HSE06 on r²SCAN geometries gives an O atom (bonded to 2 In and 1 Ga; to 2 In and 2 Ga without the defect; 2.08 Å from the defect) at an O vacancy (charge +2; the missing O was bonded to 2 In and 1 Ga; nearest metals Ga at 2.1 Å, In at 2.5 Å, In at 2.5 Å, Ga at 2.6 Å and Ga at 3.3 Å) in a-InGaZnO$_{4}$ (remark: such values missed their lab check; a learned potential made the glass) a ¹⁷O C_Q of 5.97 MHz.